Calculated properties

According to LAK on r2SCAN geometries, an O atom (bonded to 1 Ga and 2 Zn; 2.89 Å from the defect) at interstitial H (charge +1; as a hydroxyl; nearest metals Ga at 2.5 Å, Zn at 2.7 Å, Zn at 2.7 Å, In at 2.8 Å and Zn at 2.8 Å) in amorphous InGaZnO4 (cooled at 3 K/ps) (remark: such values missed their lab check; a learned potential made the glass) has a ¹⁷O quadrupolar coupling constant C_Q of 5.23 MHz.